Crystal; Symmetry; Functional; Result
Y-Rh-In-Ga compound Y2Rh5InGa2; #127; DFT (r2SCAN); DOS at E_F 0.43 per eV per atom
Zr-Fe-Co compound Zr2Fe2Co15; #166; DFT (r2SCAN); "electric field gradient V_zz at Zr 3.70 ×10²¹ V/m²; asymmetry parameter η of the Zr EFG tensor 0.00; magnitude of e²qQ/h at the Zr site 15.7 MHz; highest Zr NQR frequency 4.72 MHz; electric field gradient V_zz at Fe 0.22 ×10²¹ V/m²; asymmetry parameter η of the Fe EFG tensor 0.00"
MnNbMoO6; P42nm; r²SCAN + SOC; E_MCA 0.039 meV per magnetic atom
ScTa6Sn6; P6/mmm; DFT (r2SCAN); "volume-normalised absorption cross-section of a small spherical particle in water over 400–700 nm 14 μm²/μm³; volume-normalised absorption cross-section of a small spherical particle in water over 700–1350 nm 4.5 μm²/μm³"
barium scandium molybdenum oxide Ba2ScMoO6; #136; r²SCAN+U shifted to the HSE06 gap; "linear absorption coefficient (direct transitions, 589 nm) 7.8 per μm; ideal solar cell efficiency for a 0.5 μm thick absorber with direct absorption only 10.9 %"
Hf2Co2Ir2ZnAl; #115; DFT (r2SCAN); "density of states at the Fermi level with spin-orbit coupling 0.27 per eV per atom; cohesive energy with SOC 5.60 eV atom⁻¹"
Cu3SeI; #1; r²SCAN+rVV10; effective mass of electrons 0.26 m0
Hf2Cu2Zn15; R-3m; DFT (r2SCAN); "average Bader volume per Hf atom 16.6 Å³; average Bader volume per Cu atom 14.2 Å³; average Bader volume per Zn atom 14.0 Å³"
titanium platinum carbide Ti4PtC2; #63; DFT (r2SCAN); "volume-normalised absorption cross-section of a small spherical particle in water over 400–700 nm 14 μm²/μm³; volume-normalised absorption cross-section of a small spherical particle in water over 700–1350 nm 5.4 μm²/μm³"
lutetium nickel germanide LuNiGe; #62; DFT (r2SCAN); "interband ε_2 at 3 eV 12; interband ε_2 at 5 eV 9.1"
yttrium platinum silicide YPtSi2; #71; DFT (r2SCAN); "ω_p 3.16 eV; root-mean-square Fermi velocity 5.65 ×10⁵ m/s; figure of merit ρ_0λ 29.6 ×10⁻¹⁶ Ω m²; ħω_p,min 2.27 eV; plasma frequency along the direction where it is highest 4.02 eV; product of bulk resistivity and mean free path (ρ_0λ) along the optimal axis 19.0 ×10⁻¹⁶ Ω m²"
platinum aluminum bromide PtAl2Br8; #12; r²SCAN+rVV10; "m* of holes at 2° from the a-axis 5.2 m0; hole eff. mass (b direction) 15 m0; m_h* (2° from c*) 18 m0"